{"compound": "Ag2InBS4", "space_group": "I-4", "system": "(100) surface, 5.5 Å film", "method": "GGA-PBEsol", "calculated band gap [eV]": 0.80}
{"compound": "In₅AlPSb₅", "space_group": "#1", "system": "neutral P antisite on the Sb site (site 2 of 5), 36-atom supercell, referenced to the pure elements", "method": "GGA-PBEsol", "formation energy [eV]": -0.11}
{"compound": "Yb₂NbAsO₈", "space_group": "#119", "method": "TPSS", "hole mass (harmonic mean over directions) [m_e]": 7.525}
{"compound": "Cu₂ZnGeTe₄", "space_group": "#121", "system": "Cr on the Zn site, 1 out of 4", "method": "HSE", "remark": "doubtful: it includes the strain energy of another functional's geometry", "substitution energy [eV]": 0.80}